With DFT-r2SCAN, we obtain for Cu₃DyGa₂ (P6/mmm, No. 191) an electrons per atom (filled shells, Ga 4p) of 2.6 and a band centre from the Fermi level (filled shells, Ga 4p) of -3.52 eV.